Computed values

Au7CuSn8 (P-3m1, trigonal), neutral Au on the Sn site (AuSn) (site 3 of 4), 48-site supercell by r2SCAN -> mean outward shift of the defect site's first shell of neighbours -0.015 Å, largest shift of a host atom 0.058 Å
KNaPdS2(010) surface (Cmc21, orthorhombic), 22.0 Å thick by HISS -> calculated band gap 1.8 eV
Pb8S3Se3Te2 (Pm, monoclinic) by HSE06 -> calculated widest gap near the Fermi level 0.899 eV, calculated gap between filled and empty levels 0.899 eV
CaScBi2(11-20) surface (R-3m, rhombohedral), 12.7 Å thick by HSE06 -> calculated band gap 0.0 eV